With HSE06, we obtain for CdHg2SeTe2 (I-4m2) a theoretical largest gap near EF of 0.340 eV and a theoretical energy of the lowest unoccupied state relative to the highest occupied state of 0.340 eV.